First-principles data

GFN1-xTB (tight binding) run on Ga3Al2As5 (I-4m2), -2% biaxial strain in the (001) plane finished: E_strain = 4.857 meV atom⁻¹, mean in-plane stress σ∥ (positive = tensile) = -1.746 GPa
r2SCAN+rVV10 run on monoclinic H4NiO2F2 (C2/m, no. 12) finished: cell volume per atom = 7.7 Å3/atom
DFT-HSE06 run on monoclinic In5GaAs2Sb4 (Pm, no. 6), +1% uniaxial strain along [010] finished: density of electronic states g(E) within roughly 0.4 eV on either side of the Fermi level = 0.407 states/eV per atom
DFT-r2SCAN run on rhombohedral Ni3Te4 (R-3m, no. 166), at 5 GPa finished: density of electronic states g(E) within roughly 0.2 eV on either side of the Fermi level = 0.655 states/eV per atom
DFT-PBEsol run on tetragonal Fe2Pd9Bi (I4/mmm, no. 139) (remark: not the ground state) finished: length of lattice vector a = 5.540 Å, c-axis lattice parameter = 23.40 Å, ρ_calc = 11.83 g cm⁻³, mean nearest-neighbour distance = 2.722 Å, distance from bismuth to the closest atom in its first coordination shell = 2.770 Å, distance from bismuth to the furthest atom in its first coordination sphere = 2.820 Å
DFT-PBEsol run on cubic ordered Ga0.25Al0.75N (P-43m, no. 215) finished: total (electronic + ionic) dielectric constant = 8.9
DFT-HSE06 run on tetragonal Ru2CuAl3 (P4/mmm, no. 123) finished: theoretical band-gap energy = 0.00 eV
GFN1-xTB (tight binding) run on trigonal PbSi5C3Ge3 (P3m1, no. 156), on the lattice of SnSi5C3Ge3 finished: theoretical band-gap energy = 0.00 eV